* H elimination from adsorbed cyclo[C(CH₂CH₃)(SiH)CHCHCHCH] to adsorbed cyclo[C(CH₂CH₃)(Si)CHCHCHCH] plus adsorbed H on the Si-terminated CoSi₂(111) surface: r2SCAN+rVV10//rev-vdW-DF2 (remark: not checked against measurements) reaction energy E_rxn, non-interacting separate adsorbates -0.43 eV